When Zr5Tl2C3 [R-3m] is calculated with r2SCAN, the computed energy gap is 0.00 eV.
We ran HSE06 on Na$_2$Pd$_3$O$_4$ [Immm, orthorhombic] and found that its computed energy gap is 2.00 eV.